Ag8Cd4Si4Te7Se8S in P1 by r²SCAN+rVV10 → calculated energy gap 0.7 eV